Calculated properties

the C$_{2}$H$_{5}$* + O* → C$_{2}$H$_{4}$* + OH* step on the (110) surface of Mo was studied in RPBE//rev-vdW-DF2 (remark: not checked against measurements), where its reaction energy (each species adsorbed separately) equals 0.68 eV.
Within r²SCAN+rVV10, the reaction C4H9S* → C4H8 + SH* at a full inhibitor layer of butanethiol (bound by BuSH → C4H9S* + ½ H2; 5.7 per nm²) on clean Ru(0001) surface (slab cell with a surface area of 1.57 nm²) (remark: this method missed its lab check on layers' densities and losses; the product isn't quite the equation's) is found to have a reaction energy (to the adsorbed products) of 0.79 eV and a reaction energy (to the separated products) of 1.17 eV.
the reaction Al(EtCp)Cl2* → Al(EtCp)Cl* + Cl* on Al/Ir-terminated IrAl(110) was studied in r²SCAN+rVV10//rev-vdW-DF2 (remark: this method puts whole depositions too far uphill), where its reaction energy (each species adsorbed separately) equals 0.05 eV.
The reaction [C4H9S]* + Hf(NMe2)4 → NMe2* + [C4H9S]Hf(NMe2)3 (Hf(NMe2)4 = tetrakis(dimethylamido)hafnium) at a full inhibitor layer of butanethiol (bound by BuSH + OH* → C4H9S* + H2O; 3.1 per nm²), less one molecule per cell, on amorphous Ta2O5 with 4.7 OH per nm² (1.27 nm² cell) was studied in HSE06-D3(BJ)//r²SCAN+rVV10 (remark: not checked against measurements; one patch of a glass that a learned potential made; the slab has a lower form), where its reaction energy (from the separated reactants to the adsorbed products) equals -1.55 eV and its reaction energy (from the separated reactants to the separated products) equals -0.22 eV.
Within r²SCAN+rVV10//rev-vdW-DF2, CHNH* dissociation into CH* and NH* on W(110) (remark: not checked against measurements) is found to have a reaction energy (each species adsorbed separately) of -1.49 eV.
the reaction CH2CHCH2* → CH2CCH2* + H* on Ir(111) was studied in RPBE//rev-vdW-DF2 (remark: not checked against measurements), where its reaction energy (each species adsorbed separately) equals 0.02 eV.
The reaction [C3H4F3S]* + MoO2Cl2 → Cl* + [C3H4F3S]MoO2Cl at a full inhibitor layer of CF3C2H4SH (bound by CF3C2H4SH + OH* → C3H4SF3* + H2O; 2.7 per nm²) on a-Al$_{2}$O$_{3}$ with a surface OH coverage of 7.2 per nm² (slab cell with a surface area of 1.11 nm²) was studied in HSE06-D3(BJ)//r²SCAN+rVV10 (remark: not checked against measurements; one patch of a glass that a learned potential made; the slab has a lower form), where its reaction energy (from the separated reactants to the separated products) equals -0.08 eV.
The reaction Mo(MeCp)(CO)2(NO) → Mo(MeCp)(CO)(NO)* + CO (Mo(MeCp)(CO)2(NO) = dicarbonyl(methylcyclopentadienyl)(nitrosyl)molybdenum) on amorphous Si$_{3}$N$_{4}$ surface with 4.3 NH$_{2}$ nm⁻² and 4.3 NH nm⁻² (slab cell with a surface area of 1.16 nm²) was studied in rev-vdW-DF2//r²SCAN+rVV10 (remark: not checked against measurements; its edge-sharing tetrahedra may be unusually reactive; one patch of a glass that a learned potential made; the slab has a lower form), where its reaction energy (from the separated reactants to the adsorbed products) equals 0.18 eV, its reaction energy (from the separated reactants to the separated products) equals 0.35 eV and its desorption energy of the gaseous product equals 0.17 eV.
The reaction Cl* + H* → HCl(g) (recombinative desorption) at two neighbouring top atoms (Ge-Cl and Ge-H) on hydrogen-passivated silicon (111) surface outside the reaction site (lateral cell area of 1.15 nm²) was studied in HSE06-D3(BJ)//r²SCAN+rVV10 (remark: not checked against measurements; a state with two lone dangling bonds may have a lower, spin-polarized form), where its reaction energy (to the separated products) equals 2.50 eV, its reaction energy (to the adsorbed products, before desorption) equals 2.17 eV and its desorption energy of the gaseous product equals 0.33 eV.
The reaction Si-O + H2 → Si-H + H-O of one molecule with one Si-O bond in amorphous SiOCN with 11% H (modelled as Si40O40N18C10H14) (mean over 3 typical bonds) was studied in PBE0-D3(BJ) on r²SCAN+rVV10 geometries (remark: the same calculation in r2SCAN+rVV10 missed its lab check on reaction energies; the glass is a bond-switching model; at some sites the attacked bond doesn't fully break), where its reaction energy (from the free gas and the empty glass, negative if favourable) equals 1.84 eV.
Within optB88-vdW//rev-vdW-DF2, the reaction Co(CO)(NO)* → Co(CO)* + NO* on Al/Co-terminated CoAl(110) (remark: this method puts whole depositions too far uphill) is found to have a reaction energy (each species adsorbed separately) of 0.40 eV.
Within HSE06-D3(BJ)//r²SCAN+rVV10 with a CCSD(T) cluster correction, the etch step (*Si)SiHCl2 + H(g) → *Si• + SiH2Cl2(g) (H• breaking the last Si-Si back bond) on H-terminated Si(111) with one H per top-layer Si atom (A = 1.15 nm² per surface cell) (remark: not checked against measurements) is found to have a reaction energy (from the separated reactants to the separated products) of -0.83 eV, a reaction energy (from the separated reactants to the adsorbed products, before desorption) of -1.16 eV and a desorption energy of the gaseous product of 0.34 eV.